Calculated properties

Compound	Symmetry	Functional	Largest atomic moment [μB]	Magnetisation [T]	Lead of parallel spins over the best other order [meV per magnetic atom]
NiIn₃O₆	Pa3̄	r2SCAN+U	1.72	0.00	-1